{"formula": "AgP3Si2", "sg": "Imm2", "xc": "r2SCAN+rVV10", "total magnetic moment per atom [Bohr magnetons per atom]": 0.00}
{"formula": "FePt2SbO8", "sg": "Imm2", "xc": "r2SCAN+U", "shear modulus G [GPa]": 92, "Young's modulus [GPa]": 245}
{"formula": "Be17Ti2", "sg": "R-3m", "xc": "r²SCAN", "shear modulus G [GPa]": 157, "Young's modulus [GPa]": 337}
{"formula": "GeSb2Se4", "sg": "R3m", "xc": "Meep, on r2SCAN+rVV10 with the gap of HSE06", "extinction ratio of the wire-grid polariser at a wavelength of 193 nm [dB]": 12.5, "optical transmission through the wire-grid polarizer (WGP) at 193 nm [%]": 25}
{"formula": "orthorhombic yttrium trifluoride", "xc": "r²SCAN", "E_form [eV atom⁻¹]": -4.49, "experimental value": "formation enthalpy -1718.8 kJ/mol (298 K)"}
{"formula": "O3TcZn", "sg": "R3c", "xc": "HSE", "calculated direct band gap [eV]": 2.97}
{"formula": "ordered TlSe0.5S0.5", "sg": "P4/mbm", "case": "temperature: 300, bands: hse06, carriers: electrons, doping: 19", "xc": "strained cells' levels (r2SCAN, without spin-orbit coupling)", "electron DP constant [eV]": 1.0}
{"formula": "AlPSi2", "sg": "R3m", "xc": "HSE", "V/N [Å3/atom]": 20.5}
{"formula": "MnO6PdPt2", "sg": "Cmmm", "case": "temperature: 300", "xc": "HSE", "τ_4ph⁻¹/τ_tot⁻¹ for heat-carrying phonons at T = 300 K (HSE06, Boltzmann equation) [%]": 8.3, "MFP below which phonons contribute 50% of κ_lat at 300 K (HSE06, BTE) [nm]": 166.4}
{"formula": "B3Be2N7", "sg": "P-62m", "xc": "r2SCAN+rVV10", "total magnetic moment per atom [Bohr magnetons per atom]": 0.00}
{"formula": "Ba3O9Sb2Zn", "sg": "P-3m1", "xc": "r²SCAN", "E_form [eV atom⁻¹]": -2.32}
{"formula": "NO2F", "sg": "Aea2", "xc": "r2SCAN+rVV10", "density [g/cc]": 1.78, "energy relative to competing phases [meV per atom]": 22, "cohesive energy of the solid [eV atom⁻¹]": 3.33, "experimental value": "NO2F (solid): density 1.92 g/cm³"}
{"formula": "Li3GaGe2", "sg": "Cmcm", "xc": "rev-vdW-DF2", "total magnetic moment per atom [Bohr magnetons per atom]": 0.00}
{"formula": "BaInO6ScW", "sg": "F-43m", "xc": "r²SCAN", "calculated VBM–CBM gap [eV]": 0.81}
{"formula": "AlOs4Zr3", "sg": "R-3m", "case": "spin-orbit: if heavy", "xc": "the Boltzmann equation for a metal (r2SCAN, scaled by Ziman's formula, with PBEsol's spin-orbit correction)", "phonon-limited resistivity at 77 K from the Ziman formula (r2SCAN, including any spin-orbit correction) [μΩ·cm]": 2.37}
{"formula": "I2Sn2Te", "sg": "R-3m", "xc": "HSE", "calculated direct band gap [eV]": 1.24}